{"formula": "tetragonal ThV2O6", "sg": "I4/mmm", "xc": "r²SCAN+rVV10", "V/N [Å^3/atom]": 12}
{"formula": "Sc7Zr2Cl11", "sg": "Amm2", "xc": "r²SCAN", "V/N [Å^3/atom]": 27}
{"formula": "Na3Si5B3O16", "sg": "P21", "xc": "r²SCAN", "V/N [Å^3/atom]": 11}
{"formula": "rhombohedral LiFe3O6", "sg": "R3", "xc": "r²SCAN", "V/N [Å^3/atom]": 10}